Simulation summary

1. V4W4Mo3 in No. 12: DFT (r2SCAN) mean atoms-in-molecules (AIM) basin volume for V 10.9 Å³, mean atoms-in-molecules (AIM) basin volume for W 17.7 Å³, mean atoms-in-molecules (AIM) basin volume for Mo 16.4 Å³